DFT results

| compound | system | theory | remark | XPS chemical shift ΔE_b of the Ga 2p level relative to its mean in the defect-free film [eV] |
|---|---|---|---|---|
| low-density amorphous InGaZnO4 (5.53 g/cm³) | Ga atom (neighbours O at 1.90, 1.93, 1.93 and 1.98 Å; H at 1.68 Å; nearest metal Zn at 3.03 Å; 1.68 Å from the defect) at an O vacancy holding one H (charge -1; as H on metal; the missing O was bonded to 2 In and 1 Ga; nearest metals In at 1.4 Å, In at 2.1 Å, Ga at 2.7 Å, Ga at 3.2 Å and Zn at 3.2 Å) | HSE06 ΔSCF on r2SCAN geometries | not checked against measurements; a learned potential made the glass; it may ionize in a larger cell; metals trap two of the electrons, and in HSE06 such forms are almost never as stable as charge +1; without the cell's charged background, about 0.2 eV higher per unit of positive charge | -0.47 |